- TiN(001) on Ni2Si(210) (Co2Si structure): r2SCAN+rVV10 Young–Dupré contact angle 73 deg
- La(111) on Ga2O3(100) (β-gallia structure): r2SCAN+rVV10 (remark: this method failed its lab check) Young–Dupré contact angle 46 deg